{"compound": "cleavage of the Si–Ge bond by aqueous F⁻ in the SiH2(GeH3)-GeH3 cluster model of SiGe", "system": "no further explicit waters, etchant at 1 mol/L, associative path", "method": "ωB97M-V/C-PCM//B3LYP-D4", "remark": "this method missed its lab check; the change with temperature is unreliable; rough, as its top isn't a saddle; with so few waters the barrier may be far off; ωB97M-V's barriers for Ge and SiGe are far above those from measured etch rates", "log₁₀(k_TST/s⁻¹) per bond (80 °C, [etchant] = 1 M)": 8.2}
{"compound": "GaAs(110) (clean surface)", "system": "surface Ga atom (bonded to 3 As, and to O of the adsorbate; 0.5 Å below the adsorbate-free surface's top heavy atom) beside intact adsorbed H2O, adsorption density 0.74 nm⁻²", "method": "HSE06 ΔSCF on r2SCAN+rVV10 geometries", "remark": "its lab check passed, but had no case like this; its calibration, in a metal, may not carry over", "Ga 2p3/2 binding energy (referenced to the vacuum level of the adsorbate-free surface, calibrated to one measured line) [eV]": 1122.05}
{"compound": "clean W(110)", "system": "F atom (bonded to 2 W of the surface; one of 2 alike) of the adsorbed product of the step WF5* → WF4* + F* (earlier: WF6 dissociates at its bond to F), adsorption density 0.88 nm⁻²", "method": "r2SCAN ΔSCF on r2SCAN+rVV10 geometries", "remark": "not checked against measurements; the product may have lower forms", "ΔBE(F 1s) vs. F bonded to W in WF6(g) (adsorbate-free surface work function Φ added) [eV]": -4.00, "F 1s BE shift, initial-state part (adsorbate-free surface WF added, reference: F bonded to W in gas-phase WF6) [eV]": -0.87, "electronic relaxation part of the work-function-corrected fluorine 1s XPS shift vs. F attached to W in WF6 vapour (Φ of the adsorbate-free surface added) [eV]": -3.13}
{"compound": "monoclinic Ga2O3", "system": "iron–beryllium complex (Fe_Ga–Be_Ga), defect charge +1, Ga_4c and Ga_6c sites, C1 point symmetry", "method": "PBEsol at r2SCAN's lattice", "average distance between the defect Be atom and 3 neighboring O atoms [Å]": 1.590}
{"compound": "bixbyite In2O3", "space_group": "Ia-3, cubic", "system": "tungsten–gallium complex (W_In–Ga_In), charge +3, on the In site with 6 O at 2.13 to 2.23 Å, atom: W with 6 O at 1.85 to 2.11 Å, part of the defect", "method": "PBEsol ΔSCF on r2SCAN geometries", "remark": "such values missed their lab check, which had only other elements", "ΔEB(W 4f) relative to W_In (q = +3) [eV]": -0.10}
{"compound": "Al7BN8", "space_group": "Cm, monoclinic", "system": "interstitial silver, alloy with ordered site occupancies", "method": "r2SCAN", "remark": "this charge state isn't settled", "Bader charge of the Ag atom in charge state +4 [e]": 0.34, "Bader charge of the Ag atom in charge state +2 [e]": 0.47, "Bader charge of the Ag atom in charge state +1 [e]": 0.22, "Bader charge of the Ag atom in charge state 0 [e]": 0.25, "Bader charge of the Ag atom in charge state -1 [e]": -0.16}
{"compound": "Si2Cl6* → SiCl2SiCl3* + Cl* on Si-terminated CoSi2(111) with 16.1 Si/nm² preadsorbed", "system": "supercell area of 1.12 nm²", "method": "harmonic transition-state theory on r2SCAN+rVV10//rev-vdW-DF2", "remark": "the same calculation in rev-vdW-DF2 missed its lab check on clean surfaces' barriers; may be too fast, as any rise to the separated fragments isn't counted", "log10 kf(200 °C) in s⁻¹": 3.3, "log10 kf(300 °C) in s⁻¹": 4.8, "log10 kf(400 °C) in s⁻¹": 5.9, "log10 of the reaction probability per incident gas molecule at 300 °C": -8.4}
{"compound": "S-decorated O vacancy near the interface of amorphous ZrO2 on amorphous Al2O3", "system": "0.1 angstroms inside the Al2O3 (amorphous) from interface 1", "method": "TASK", "remark": "one site in one model; a metastable level in HSE06; the passivant doesn't stay bonded at the defect; the defect moves or rebonds away from this site; includes a wider rearrangement of the stack; an unsure charge correction; the same calculation in HSE06 missed its lab check", "thermodynamic transition level ε(+6/+5) relative to the valence band maximum of amorphous ZrO2 [eV]": 2.49}
{"compound": "BN", "space_group": "F-43m, cubic", "system": "sulfur–sulfur complex (S_N–S_N), energetically preferred configuration in each charge state", "method": "HSE06", "remark": "the pair may not be bound; not checked against measurements", "formation energy change ΔE_form at the VBM for defect charge +2 and a -1.5% hydrostatic change in cell volume [meV]": 714, "formation energy change ΔE_form at the VBM for defect charge +2 and a +1.5% hydrostatic change in cell volume [meV]": -697, "strain-induced change in formation energy of the defect in charge state +2 with the Fermi level at the valence band maximum, most favourable orientation, (001) biaxial strain of -2% [meV]": 1706, "strain-induced change in formation energy of the defect in charge state +2 with the Fermi level at the valence band maximum, most favourable orientation, (001) biaxial strain of +2% [meV]": -1072, "strain-induced shift in formation energy for the lowest-energy defect orientation, uniaxial stress along [110], -1% strain, q = +2, EF = E_VBM [meV]": 463, "strain-induced shift in formation energy for the lowest-energy defect orientation, uniaxial stress along [110], +1% strain, q = +2, EF = E_VBM [meV]": -284}
{"compound": "the reactant complex of the gas-phase ligand exchange RhF6 + TiCl4 → RhClF5 + TiCl3F", "system": "quartet", "method": "ωB97X-D3(BJ)", "r(Ti–F) for the bond made in the reaction [Å]": 1.97, "MBO(Ti–F) for the bond formed during the reaction": 0.44}
{"compound": "clean Rh(111)", "system": "band of the C-C stretch of CH bonded to two C and Ru (the lower in wavenumber of 2 such; one mode per cell) at the reacting site after the step RuCp2 → Ru(C5H5)* + C5H5*, 1.0 nm² surface cell", "method": "rev-vdW-DF2", "remark": "the product may have lower forms", "d_avg of the bonds involved in the stretching mode [Å]": 1.432}
{"compound": "a-In-Zn-O (cation ratio In:Zn = 1:1)", "system": "O atom (of a hydroxyl; neighbours In at 2.08 Å (which has 5 O), In at 2.32 Å (6 O), In at 2.39 Å (6 O); H at 1.013 Å; 1.01 Å from the defect) at interstitial H (charge +1; as a hydroxyl; nearest metals Zn at 2.5 Å, In at 2.6 Å, In at 2.6 Å, In at 2.7 Å and In at 3.1 Å)", "method": "LAK with a full core hole on r2SCAN geometries", "remark": "such values missed their lab check; a learned potential made the glass; includes a lasting rearrangement of the glass", "defect-induced shift of the same atom's O K-edge onset [eV]": 2.19, "defect-induced shift of the same atom's O K-edge absorption centroid [eV]": 1.36}
{"compound": "Si(001)-2×1 surface with an Ge top layer, H-covered apart from the reacting site", "system": "band of the scissor of SiH2 bonded to two Ge (one mode per cell) at the reacting site before the step SiH2* → Si* + H2(g) (bridging the two atoms of one dimer (Ge and Ge)), 2.4 nm² surface cell", "method": "PBEsol", "harmonic frequency ω [cm^-1]": 835}
{"compound": "hydrogen interstitial near the heterointerface of an amorphous Al2O3 film on amorphous Si3N4", "system": "3.8 Å deep in the amorphous Si3N4 measured from interface #2, number of bonds: 1 to N for charge +1 e, 1 to Si for charge -1 e", "method": "r2SCAN", "remark": "one site in one model; shallow levels aren't counted; its depth differs with its charge", "equilibrium trap charge state with EF at Ev of a-Si3N4 [e]": 1, "charge state of lowest formation energy at the conduction band minimum of amorphous Si3N4 [e]": -1}
{"compound": "HfO2 in the amorphous state", "system": "one triplet O2 molecule, at one cell's bottleneck, in a ring of 4 Hf and 4 O atoms, centred 1.77 Å from the nearest atom of the undisturbed glass, closest contact O to O 2.09 Å", "method": "PBE0-D3(BJ) on r2SCAN+rVV10 geometries", "remark": "not checked against measurements; a learned potential made the glass; the search can miss sites where the gas takes an electron or reacts; for the intact gas, which may also react with the glass; the gas is partly an ion, which semilocal DFT favours; some of the gas's spin passes to the glass; a lower path may be missing", "percolation barrier for permeation through the glass, measured from the free gas [eV]": 4.90, "overall diffusion barrier along the optimal minimum-energy path (MEP) through the glass, referenced to the lowest-energy site [eV]": 3.29}
{"compound": "monoclinic ZrO2", "space_group": "P21/c", "system": "Al on Zr's site next to Y on Zr's site, charge -2", "method": "r2SCAN", "Bader effective charge of an individual O atom at a distance of 3.0 Å from the defect center [e]": -1.36, "Bader charge of one O atom 3.1 Å from the defect center (lower value of the 2 types at that distance) [e]": -1.43, "average Bader charge of 2 O atoms 3.1 Å from the defect center (higher-valued of 2 types at that distance) [e]": -1.32, "Bader effective charge of an individual O atom at a distance of 3.4 Å from the defect center [e]": -1.30, "Bader effective charge of an individual O atom at a distance of 3.5 Å from the defect center [e]": -1.43, "mean QTAIM charge q(O) of 2 atoms 3.9 Å from the centre of the defect [e]": -1.39}
{"compound": "single Bi adatom at a close-packed step of fcc Co(100)", "method": "r2SCAN+rVV10", "remark": "this method missed its lab check on metal adatoms", "step-foot adsorption energy, E_ads = E(slab+atom) − E(slab) − E(atom) [eV]": -4.199}
{"compound": "bare Ru(0001)", "system": "band of the rock of CH3 bonded to N (mixed with the antisymmetric N-C stretch of CH3 bonded to N; the 2nd highest in wavenumber of 4 such; 13 modes per cell) at the reacting site after the step Ta(NMe2)5 → Ta(NMe2)4* + NMe2*, 1.0 nm² cell", "method": "rev-vdW-DF2", "remark": "not checked against measurements; the product may have lower forms", "IIR per cell (E ⊥ surface) [km/mol]": 1.5}
{"compound": "a Si dangling bond (backed by two O and one Si) near the interface of SiO2 on Si(001) (model 2)", "system": "0.9 Å into the amorphous SiO2 from interface 1, total charge 0, reaction: Si-F → bare Si + F in a nearby bond", "method": "HISS", "remark": "one path at one site in one model; a route with other bond changes is lower; not checked against measurements", "Ea (forward) [eV]": 3.28}
{"compound": "MgO", "space_group": "Fm-3m", "system": "Os on Mg's site, charge -1, spin 1/2, about D4h symmetry, nucleus: Mg with 6 O at 2.08 to 2.13 Å, 2.94 Å from the atom with the most spin, mean of 4 alike", "method": "r2SCAN on HSE06 geometries", "²⁵Mg quadrupolar coupling constant CQ [MHz]": -1.19, "integrated spin magnetization in the atom's Voronoi volume [electrons]": 0.000}
{"compound": "amorphous indium zinc oxide (In:Zn = 1:3 in atomic ratio) with interstitial oxygen", "system": "site in which it sits as a peroxide ion with charge 0, the two O atoms having Zn neighbours at 1.98, 2.04, 2.42 Å and at 1.98, 2.04 Å respectively, Fermi level at E_CBM, μ_O = ½E_tot(O2)", "method": "HISS", "remark": "a learned potential made the glass; not checked against measurements, and a related check on crystals missed; a single hole may be bound too weakly; one site in one model; includes a lasting rearrangement of the glass", "E_f (q = -1) [eV]": 0.25}
{"compound": "O vacancy with added H near the interface of amorphous Al2O3 on β-Ga2O3(-201)", "system": "5.0 angstroms inside the Al2O3 (amorphous) from interface 1", "method": "r2SCAN", "remark": "one site in one model; not checked against measurements", "energy required to remove the H atom to a free neutral atom at fixed defect charge +1 [eV]": 3.81}
{"compound": "Ga-Gd codoped zincblende AlN with 4.17% and 4.17% of the cations replaced, respectively", "system": "stress-free, Al44Ga2Gd2N48 SQS supercell, one configuration", "method": "r2SCAN", "remark": "not checked against measurements", "a-axis lattice constant [Å]": 4.415}
{"compound": "interstitial F at the coincidence interface of Si-terminated CoSi2(111) with two sheets of graphene", "system": "one solute atom per 1.10 nm², matched at 3:7 surface cells, rotated by 10.9°, graphene strained by 0.1% and 0.1%", "method": "RPBE+D4", "remark": "not checked against measurements; an idealized interface, with no sites tried inside the graphene", "segregation energy from its most stable form, which pushes one Co off its site into an interstice, in bulk CoSi2 (negative if bound) (most stable site) [eV]": -3.04}